compound	space group	case	method	ionization energy [eV]
barium bismuth oxide Ba5Bi2O2	C2/m, No. 12	(001) slab, 15.5 Å film	MS0	2.78